DFT results

[r2SCAN meta-GGA] Hf5C4N (space group C2/m), neutral O interstitial, 30-atom cell: near-Fermi-level density of states (DOS, window half-width ≈ 0.4 eV) = 0.147 states/eV per atom
[DFT (PBEsol)] Ga5AlN5P (space group No. 8), neutral antisite phosphorus on the nitrogen sublattice (site 5 of 5), supercell of 36 atoms: near-Fermi-level density of states (DOS, window half-width ≈ 0.4 eV) = 0.028 states/eV per atom